DFT results

wurtzite AlN with Zn on 8.33% of the cation sites and Zr on 8.33% of the cation sites, (0001) film at +3% biaxial strain, one quasi-random Al40Zn4Zr4N48 cell, uniform polarization reversal through the layered hexagonal structure by r²SCAN+rVV10 (remark: this method missed its lab check; real films switch at far lower fields) -> intrinsic Ec from the steepest slope of the path (forward) 18.4 MV/cm, theoretical intrinsic coercivity from the steepest slope of the polarization-reversal path, backward 18.9 MV/cm